Measurements on Rh (Fm-3m) find a melting point of 2239 K (fcc). fcc Rh was studied in PBEsol, where its density of electronic states g(E) within roughly 0.2 eV on either side of the Fermi level equals 1.263 states/eV per atom, its average electron speed at the Fermi level equals 6.238 10⁵ m/s and its melting temperature Tm equals 2221 K.